When L12 Pt$_{3}$Sn (Pm$\bar{3}$m) (+2% axial strain along [111] at fixed cross-section) is calculated with vdW-DF-cx, the DOS near E$_{F}$ (about ±0.2 eV) is 0.315 states/eV per atom, the avg. Fermi velocity v$_{F}$ is 2.916 10⁵ m/s, the strain energy is 6.482 meV/atom and the uniaxial stress (tension positive) is 6.148 GPa.
We ran hybrid DFT (HSE06) on Ga$_{2}$AlB$_{2}$As$_{5}$ (R3m) (ordered, space group R3m, 20% unlike pairs) and found that its calculated band-gap energy is 1.05 eV.
When WAg$_{2}$Ni$_{2}$ (C2/m) (-1% biaxial strain parallel to (001)) is calculated with DFT (PBEsol), the volume per atom is 13.8 Å³/atom.
When Rb₂AgCuTe₂ (P-6m2) is calculated with DFT (PBEsol), the lowest zone-center optical phonon frequency (negative if imaginary) is 36.60 1/cm.
When Ag$_{2}$Pd$_{2}$SbAs (P4mm) (lattice parameters set to Rh$_{2}$Pd$_{2}$SbAs values) is calculated with vdW-DF-cx, the DOS near E$_{F}$ (about ±0.2 eV) is 0.373 states/eV per atom.
When La$_{2}$NP (P4/nmm) is calculated with SevenNet-0 (machine-learned potential), the volume per atom is 23.8 Å³/atom.
We ran MACE-MPA-0+D3(BJ) (machine-learned potential) on CsRbSn$_{2}$O$_{3}$ (R$\bar{3}$m) and found that its second-order elastic constant C$_{44}$ is 9.41 GPa, its Hill-averaged Poisson ratio is 0.192, its longitudinal wave velocity of the polycrystalline aggregate is 3.023 km s⁻¹, its shear sound speed (polycrystalline) is 1.867 km s⁻¹ and its Debye temperature from elastic constants is 206.3 K.
When MgLaFe (C2/m) (at a pressure of 2 GPa) is calculated with BEEF-vdW, the volume per atom is 23.1 Å³/atom.